Compound	Symmetry	Case	Method	Work function [eV]
trigonal IrPd2Te6 (iridium palladium telluride)	P-31m	(10-10) slab, 6.2-Å-thick slab	HSE	5.07